compound  space group  functional  result
V2O3F4  P1  r²SCAN+U  formation enthalpy -2.57 eV atom⁻¹
Fe2PdO4  I41/amd, No. 141  r²SCAN+U  magnetic moment per atom 1.14 μB/atom
Na2BaTiO4  I-42m, No. 121  r²SCAN  calculated electronic band gap 4.77 eV
Mg2PoTe  Pbam, No. 55  HSE  calculated electronic band gap 2.49 eV
Tl2Cd3Se4  Ibam  r²SCAN+rVV10  crystallographic density Dx 6.92 g/cm3; energy above the lowest-energy combination of other phases 52 meV per atom; E_coh per atom 2.74 eV atom⁻¹
Y(CO3)(OH)·H2O  P21  r²SCAN+rVV10  magnetic moment per atom 0.00 μB/atom
ScNi4Si4  P4/mmm, No. 123  r²SCAN  V/N 14.8 Å³ per atom
NbNi5I2  I4/mmm, No. 139  r²SCAN+rVV10  magnetic moment per atom 0.00 μB/atom